DFT results

HgZn5S5Te (space group P3m1) by Stillinger-Weber (force field) (remark: without LO-TO splitting) → highest optical phonon frequency at Γ 463 cm⁻¹
Hf2TiO6 (space group P-3m1), at 15 GPa by GGA-PBE → computed E_g 2.1 eV
GeAs2STe3, sheet by GGA-PBE (remark: doubtful) → E_vac − E_CBM 4.0 eV
CsRbCl8 (space group Pc), +1.5% biaxial strain in the (100) plane by MACE-MPA-0 (machine-learned potential) → energy difference ΔE with respect to the unstrained lattice 0.216 meV per atom, ⟨σ_∥⟩ (tension positive) 0.059 GPa